{"formula": "a-InGaZnO4 at a low density of 5.24 g/cm³", "case": "O atom (neighbours Zn at 1.95 Å (which has 4 O), Zn at 1.96 Å (3 O), Zn at 2.05 Å (3 O), In at 2.13 Å (5 O); 3.35 Å from the defect) at an O vacancy (charge 0; the missing O was bonded to 1 In and 2 Zn; nearest metals Zn at 1.6 Å, In at 1.8 Å, Zn at 2.1 Å, Zn at 3.8 Å and In at 4.0 Å)", "xc": "r2SCAN ΔSCF", "remark": "not checked against measurements; a learned potential made the glass", "core-level O 1s binding-energy shift (relative to its element's mean in the defect-free film) [eV]": 0.13}